Computed values

## Rh3CuGa4 (space group C2/m), Co substituting for Rh (12-fold site), 1 in 12
r²SCAN+rVV10 results
D(E) averaged from about 0.4 eV below to about 0.4 eV above E_F: 0.311 states/eV per atom

## RuCu3Al8 (space group C222), neutral Al vacancy (next to 11 Al and 4 Cu), 36-atom cell
PBEsol results
D(E) averaged from about 0.4 eV below to about 0.4 eV above E_F: 0.389 states/eV per atom

## ZnBa2Si2O7 (space group C2/c), H-for-O substitution (H_{O}) (site 4 of 4), 1/14 substitution
PBEsol results
ΔE_sub: 5.9 eV

## Al15AgNi2Co3 (space group Cm)
MACE-MPA-0 (machine-learned potential) results
bulk modulus: 100 GPa

## Pt3Sc2Ca (space group P4/mmm), Ag-for-Pt substitution (Ag_{Pt}) (14-fold site), 1/12 substitution
PET-OMat-S (machine-learned potential) results
ΔE_sub: 1.6 eV

## VPt2S3Se3 (space group Cm), sheet, 1 layer
r²SCAN+D3(BJ) results
remark: doubtful
ionisation energy: 5.5 eV

## Cd2Ge2PBi2As (space group C2)
PBEsol results
enthalpy of formation: 0.1 eV per atom

## Ni2PtCo2(110) surface (space group I4/mmm), t_film = 3.6 Å
PET-OMat-S (machine-learned potential) results
surface energy σ: 2.2 J m-2